First-principles data

r²SCAN gives MgHfRh2 (P4/mmm) a 400–700 nm absorption cross section per volume of a sphere in water in the small-particle limit of 16 μm²/μm³ and a 700–1350 nm absorption cross section per volume of a sphere in water in the small-particle limit of 4.5 μm²/μm³.

r²SCAN gives Ru2VSc (P4/mmm, no. 123) a 400–700 nm absorption cross section per volume of a sphere in water in the small-particle limit of 8.6 μm²/μm³ and a 700–1350 nm absorption cross section per volume of a sphere in water in the small-particle limit of 2.5 μm²/μm³.

r²SCAN gives AgMg3 (P63cm, no. 185) a 400–700 nm absorption cross section per volume of a sphere in water in the small-particle limit of 8.9 μm²/μm³ and a 700–1350 nm absorption cross section per volume of a sphere in water in the small-particle limit of 3.2 μm²/μm³.

r²SCAN predicts that Zn4FeZr (F-43m, no. 216) has a 400–700 nm absorption cross section per volume of a sphere in water in the small-particle limit of 14 μm²/μm³ and a 700–1350 nm absorption cross section per volume of a sphere in water in the small-particle limit of 4.0 μm²/μm³.